Computed values

rVV10 gives tetragonal RuSrAs [P4/nmm, no. 129] a C33 of 27.51 GPa, a C44 of 19.30 GPa, a Poisson's ratio (Voigt–Reuss–Hill average) of 0.190, a polycrystalline longitudinal sound velocity of 3.451 km/s, a transverse sound velocity v_t of the polycrystalline aggregate of 2.134 km/s and a θ_D from the mean sound velocity of 238.2 K.

r2SCAN-L gives monoclinic GaIn2As3 [C2/m, no. 12] (P = 2 GPa) a density of states within about 0.4 eV of the Fermi energy of 0.302 states/eV per atom.

DFT-r2SCAN gives cubic CoFeTiGe [F-43m, no. 216] (lattice fixed to that of CrFeCoGe) an average distance from each atom to its closest neighbor of 2.457 Å and a mean Ti-site bond distance (CN = 8) of 2.457 Å.

PET-MAD-S 1.6 (machine-learned potential) gives trigonal Al5InN6 [P3m1, no. 156] ((0001) biaxial strain, ε = -3%) a volume of 10.7 A^3/atom.

DFT-r2SCAN predicts that hexagonal CoTi6S2 [P-62m, no. 189] has an E_f of -0.86 eV/atom.

DFT-PBEsol gives wolframite-type WMgO4 (-0.75% [100] uniaxial strain) a distance from tungsten to the furthest atom in its first coordination sphere of 2.121 Å and an average Poisson strain of 0.228 %.

DFT-r2SCAN predicts that tetragonal AgGdOSe [P4/nmm, no. 129] has a B_0 of 81 GPa.

SCAN+rVV10 gives hexagonal Au5Pu [P6/mmm, no. 191] a magnetic moment of 0.97 μB/atom.

BEEF-vdW predicts that tetragonal NiCu2MnTe4 [P-42m, no. 111] has a magnetic moment of 0.00 μB/atom.

HISS predicts that monoclinic C6H4BCl3N2Se [C2/m, no. 12] (P = 4.5 GPa) has a conduction-band effective mass of 1.92 mₑ.

DFT-r2SCAN gives YTaO4 [I41/a] (at 20 GPa) (remark: doubtful) a hole effective mass (harmonic mean over directions) of 1.639 mₑ.

HSE06+D3(BJ) gives monoclinic C5H6O2 [P21/c, no. 14] (P = 4.5 GPa) (remark: without LO-TO splitting) a highest optical phonon frequency at Γ of 3289 cm-1.

DFT-HSE06 predicts that L12 Pd3Ti ((111) biaxial strain, ε = -2%) has a density of states within about 0.2 eV of the Fermi energy of 0.253 states/eV per atom and a mean magnitude of the group velocity on the Fermi surface of 3.943 10⁵ m/s.

PET-MAD-S 1.6 (machine-learned potential) predicts that trigonal MgCaSrH6 [P3m1, no. 156] has a B_0 of 49 GPa.

DFT-PBEsol predicts that trigonal BiSn2Au6Ni3 [P3m1, no. 156] has a density of states within about 0.4 eV of the Fermi energy of 0.515 states/eV per atom.

PET-MAD-S 1.6+D3(BJ) (machine-learned potential) predicts that triclinic C18H14O2S2 [P-1, no. 2] (P = 2 GPa) (remark: without LO-TO splitting) has a highest optical phonon frequency at Γ of 3216 cm-1.

HSE06+D3 predicts that triclinic C12H10Cl2HgN2O4 [P-1, no. 2] (P = 0.5 GPa) (remark: doubtful) has a hole effective mass (harmonic mean over directions) of 1.952 mₑ.

SevenNet-0 (machine-learned potential) predicts that trigonal Cd4BeMgSe6 [P3m1, no. 156] (remark: without LO-TO splitting) has a highest optical phonon frequency at Γ of 479 cm-1.

rVV10 gives monoclinic C6H8P2 [P21/c, no. 14] (remark: doubtful) a hole effective mass (harmonic mean over directions) of 0.502 mₑ.

DFT-r2SCAN gives trigonal CaCsSbCl6 [P312, no. 149] (+1% biaxial strain parallel to (0001), zero out-of-plane strain) a median of the optical transition energies of 7.873 eV, a strain energy of 0.500 meV per atom and an average in-plane stress (tensile positive) of 0.395 GPa.

MACE-MPA-0 (machine-learned potential) predicts that Ba2CaTaO6 [C2/m] (remark: without LO-TO splitting) has a highest optical phonon frequency at Γ of 713 cm-1.

DFT-r2SCAN gives Mg2SnSiAs4 [I-4] (-1% biaxial strain in the (100) plane) a lowest photon energy hν with α ≥ 10 μm⁻¹ of 2.217 eV, a reflectivity R(λ = 589 nm) of 35.47 %, a n(589 nm) of 3.924, an extinction coefficient κ (λ = 589 nm) of 0.277, a n(193 nm) of 1.530 and an extinction coefficient κ (λ = 193 nm) of 2.350.

DFT-r2SCAN predicts that FeRu3 [I4/mmm] (remark: not the ground state) has a density of states within about 0.2 eV of the Fermi energy of 1.140 states/eV per atom, a mean magnitude of the group velocity on the Fermi surface of 3.754 10⁵ m/s, a spin polarisation in the vicinity of the Fermi level of 19.20 %, a shear modulus (VRH average) of 124.3 GPa, a VRH Young's modulus of 322.7 GPa and a C11 of 369.4 GPa.

DFT-PBEsol gives rhombohedral ZnSrGe2O6 [R-3, no. 148] (remark: without LO-TO splitting) a highest optical phonon frequency at Γ of 635 cm-1.